Formula	Space group	Case	Theory	Result
Cs1 Sc2 Si2 Te2(01-12) surface	P-3m1, no. 164	-	r²SCAN	surface energy 0.3 J/m²
Ag1 Cs1 F4	Cmc21, no. 36	-	r²SCAN	calculated band gap 2.4 eV
CuMo3Te4	P-1	-	r2SCAN+rVV10	volume 23 Å³ per atom
Cu1 Na2 Pt1 Sn2	P21/c, no. 14	-	r²SCAN	energy of formation -0.3 eV per atom
titanite-type CaSi2O5	C2/c	interstitial Cl	the study of a defect (r2SCAN, against HSE06's band edges, with one trapped carrier's self-interaction removed)	defect's formation energy in mid-gap, under the growth that favours it 5.58 eV; mid-gap cost of interstitial Cl from its element 4.38 eV
Cl1 H1 O1 Zn1	Pbca, no. 61	-	HSE06	calculated least direct gap 5.40 eV
BiTaO3	Fd-3m	-	r²SCAN	density 9.71 g/cm³; energy above competing phases 266 meV/atom; cohesive energy 5.91 eV/atom; states at Fermi level 0.43 per eV per atom
Ir1 Ni2 Ta1	Cmcm, no. 63	-	r²SCAN	energy of formation -0.5 eV per atom
Al12 N25 Zr35	C2/m, no. 12	-	PBEsol	shear modulus 120 GPa; Young's modulus 297 GPa
Mn1 Rh1 Sc2(311) surface	Fm-3m, no. 225	-	r²SCAN	work function 3.2 eV
Hf3 N5 Rb1 Sc1	R3m, no. 160	-	r²SCAN	net moment 0.0 μB per atom
PbCu5Pt2O12	Pn-3	(100) surface	r²SCAN	surface energy 1.2 J/m²
TiOs3Si2	P-3m1	-	r²SCAN	shear modulus 151 GPa; Young's modulus 388 GPa
Cl1 Sb1 Se1(0001) surface	P321, no. 150	-	r2SCAN+D4	ionization potential 6.5 eV
O5 P1 Sb1	C2/c, no. 15	-	r²SCAN	shear modulus 52 GPa; Young's modulus 133 GPa
Cs1 Ge2 Ir4 La1 Si2	P4/mmm, no. 123	-	r²SCAN	energy of formation -0.7 eV per atom
Mg7Zn8AlOF31	Cm	-	r2SCAN+rVV10	shear modulus 42 GPa; Young's modulus 113 GPa
Cs1 N16 Sc16	P-42m, no. 111	-	r²SCAN	volume 13 Å³ per atom
RbCa2AsBr2	P-3m1	-	r2SCAN+rVV10	net moment 0.0 μB per atom
O48 Po1 Te12 W3	P-1, no. 2	-	r2SCANh	net moment 0.0 μB per atom
Ir1 Sn2	Fm-3m, no. 225	-	r²SCAN	bulk modulus 130 GPa
Ga4 K1 Ni1 Zn1	P4/mmm, no. 123	-	r²SCAN	energy of formation -0.1 eV per atom
Ag1 Ba2 O5 Ta1	Cmmm, no. 65	-	r²SCAN	energy of formation -2.7 eV per atom
Cu2 Ge1 Hg1 S3 Te1	Cm, no. 8	-	HSE06	energy of formation -0.3 eV per atom
Ba1 La1 O32 Rb31 Ti7	P1, no. 1	-	r2SCANh	volume 22 Å³ per atom
Mo1 Os1 Si1	Pnma, no. 62	-	r²SCAN	bulk modulus 264 GPa
Hf3 O1 Zn1(010) surface	Cmcm, no. 63	-	r²SCAN	surface energy 1.6 J/m²
Ac2CuO4	P4/nmm	-	r²SCAN	density 9.08 g/cm³; energy above competing phases 22 meV/atom; cohesive energy 5.99 eV/atom
Be2B2O5	P21	-	HSEsol	net moment 0.0 μB per atom
Ca3 Li8 N12 Si4 Sr3	P1, no. 1	-	r²SCAN	density 3.24 g/cm³; energy above competing phases 28 meV/atom; cohesive energy 4.43 eV/atom
Ga2 Ti1 Zn1(111) surface	P4/mmm, no. 123	-	r²SCAN	work function 4.6 eV
Co16 Ge12 Nb15 Si4 Ti1(100) surface	Pm, no. 6	-	r²SCAN	surface energy 2.5 J/m²